Simulation summary

| compound | symmetry | case | method | remark | result |
|---|---|---|---|---|---|
| Cr2Pd6Ni | Fmmm | (010) surface, 11.1 Å film | HSE06 | not the ground state | D(E) averaged from about 0.2 eV below to about 0.2 eV above E_F 0.367 states/eV per atom; DOS spin polarization near E_F 27.30 %; maximum site-projected spin moment 3.170 μ_B |
| Cd₃ZnS₄(11-20) surface | R3m, #160 | slab thickness = 8.1 Å | HISS | - | E_vac − E_VBM 7.00 eV |